Simulation summary

[r2SCAN] Ca₂LaCP (P4mm), at 4 GPa (remark: doubtful: the cell's symmetry or starting geometry may have kept it from a lower structure): atomic volume = 22.7 Å3/atom
[mBJ] alpha-Sr3P2O8 (R-3m), -0.8% biaxial strain in the (0001) plane: harmonic mean of the directional hole effective masses = 2.333 m_0